[PET-OMat-S (machine-learned potential)] tetragonal hafnium cobalt phosphide Hf₄CoP in I422: bulk modulus B = 132 GPa
[PET-OMAD-S+D3(BJ) (machine-learned potential)] Ga2AlNP2 in P3m1: bulk modulus B = 103 GPa